DFT results

According to r²SCAN+rVV10, the reaction Si-O + HCl → Si-Cl + H-O of one molecule with one Si-O bond in low-k organosilicate glass (SiCOH) with a 1:1 CH3:Si ratio (Si₂₂C₂₂O₃₃H₆₆ supercell) (at one 1.64 Å bond picked for a low transition state, with the attacked Si bonded to O at 1.62, O at 1.64, O at 1.65 and C at 1.84 Å, and the leaving O to 2 Si at an angle of 127° to the bond, in the product) (remark: the glass is a bond-switching model) has a Si(attacked)–O(leaving) distance of 3.51 Å, a distance between the attacked Si and the Cl of the molecule of 2.09 Å, an internuclear distance r from the transferred H to the Cl of the attacking molecule of 2.36 Å and a distance between the leaving O and the transferred H of 0.97 Å.
According to r²SCAN+rVV10, the reaction Si-O + HBr → Si-Br + H-O of one molecule with one Si-O bond in organosilica glass (SiCOH) with Si:CH3 = 3:2 (model composition Si₂₇C₁₈O₄₅H₅₄) (reactant complex, for one Si–O bond (1.65 Å, Si–O–Si angle 127°) chosen for a low-lying TS, with 3 O and 1 C around the attacked Si and 2 Si around the leaving O) (remark: the glass is a bond-switching model) has a Si(attacked)–O(leaving) distance of 1.67 Å, a distance between the attacked Si and the Br of the molecule of 3.67 Å, an internuclear distance r from the transferred H to the Br of the attacking molecule of 1.46 Å and a distance between the leaving O and the transferred H of 1.73 Å.
At the r²SCAN+rVV10 level, the reaction Si-O + HCl → Si-Cl + H-O of one molecule with one Si-O bond in P2O5-SiO2 glass with an atomic ratio Si:P of 8:1 (model composition Si₃₂P₄O₇₄) (reacted configuration for one typical 1.61 Å bond, starting first shell of attacked Si: 4 O, of departing O: 2 Si, starting angle at O 158°) (remark: the glass is a bond-switching model) shows a Si(attacked)–O(leaving) distance of 3.51 Å, a distance between the attacked Si and the Cl of the molecule of 2.01 Å, an internuclear distance r from the transferred H to the Cl of the attacking molecule of 3.38 Å and a distance between the leaving O and the transferred H of 0.97 Å.
At the r²SCAN+rVV10 level, the reaction Si-O + HBr → Si-Br + H-O of one molecule with one Si-O bond in Si₃₂C₁₆O₄₈H₃₂ supercell representing OSG (SiCOH) with one CH₂ bridge per three oxygen bridges (reactant complex, for one Si–O bond (1.63 Å, Si–O–Si angle 130°) chosen for a low-lying TS, with 3 O and 1 C around the attacked Si and 2 Si around the leaving O) (remark: the glass is a bond-switching model) shows a Si(attacked)–O(leaving) distance of 1.65 Å, a distance between the attacked Si and the Br of the molecule of 4.09 Å, an internuclear distance r from the transferred H to the Br of the attacking molecule of 1.44 Å and a distance between the leaving O and the transferred H of 2.07 Å.